{"compound": "amorphous In-Zn oxide (In:Zn = 1:1)", "system": "In atom (bonded to 5 O; 3.81 Å from the defect) at an O vacancy with one H 2.3 Å away (charge -1; as H on metal; the missing O was bonded to 1 In and 3 Zn; the metals nearest to the vacant site are In at 1.5 Å, Zn at 1.7 Å, Zn at 1.9 Å, Zn at 2.4 Å and Zn at 3.4 Å)", "method": "LAK on r2SCAN geometries", "remark": "such values missed their lab check, which had only other elements; a learned potential made the glass; it may ionize in a larger cell; metals trap two of the electrons, and in HSE06 such forms are almost never as stable as charge +1", "quadrupole coupling C_Q of ¹¹⁵In [MHz]": -127}